According to r2SCAN+rVV10, Rb<sub>2</sub>Pa<sub>2</sub>Te<sub>5</sub> (Cmce, no. 64) has an effective mass of electrons of 1.50 m₀.
According to r2SCAN+U, NiCoCrO<sub>4</sub> (P4<sub>1</sub>22, no. 91) has an effective mass of electrons of 5.40 m₀.
At the r2SCAN+U level, TaVO<sub>4</sub> (P2/c, no. 13) shows an effective mass of electrons of 4.10 m₀.
According to r2SCAN+rVV10, Li3Pm3ZrSe8 (R-3m) has an effective mass of electrons of 0.56 m₀.
At the DFT-r2SCAN level, NaB3O3(OH)4 (C2/c) shows an effective mass of electrons of 0.58 m₀.
According to DFT-r2SCAN, Fr2ZnF4 (I4/mmm) has an effective mass of electrons of 0.38 m₀.
According to r2SCAN+U, double perovskite NaHoNiWO<sub>6</sub> has an effective mass of electrons of 11.00 m₀.
At the DFT-r2SCAN level, ordered Ba<sub>1.5</sub>Ca<sub>0.5</sub>PbO<sub>3</sub> (P-3m1, no. 164) shows an effective mass of electrons of 0.60 m₀.
According to r2SCAN+rVV10, PrFe(CN)<sub>6</sub>·4H<sub>2</sub>O (Cmcm, no. 63) has an effective mass of electrons of 6.80 m₀.
According to r2SCAN+rVV10, Cu2AsBr5 (P1) has an effective mass of electrons of 1.50 m₀.
At the DFT-r2SCAN level, RbMnPuO6 (P312) shows an effective mass of electrons of 7.50 m₀.
According to DFT-r2SCAN, AsSO<sub>5</sub> (P-1, no. 2) has an effective mass of electrons of 0.71 m₀.
According to r2SCAN+U+rVV10, MoH<sub>2</sub>Br<sub>6</sub> (P-1, no. 2) has an effective mass of electrons of 1.50 m₀.
According to DFT-r2SCAN, ordered Na<sub>0.5</sub>Li<sub>0.5</sub>ZnF<sub>3</sub> (C2/c, no. 15) has an effective mass of electrons of 0.67 m₀.
At the r2SCAN+U level, CeMo<sub>2</sub>SbO<sub>9</sub> (C2/c, no. 15) shows an effective mass of electrons of 4.10 m₀.
At the DFT-r2SCAN level, LaCuSnSeS<sub>2</sub> (Cmcm, no. 63) shows an effective mass of electrons of 0.96 m₀.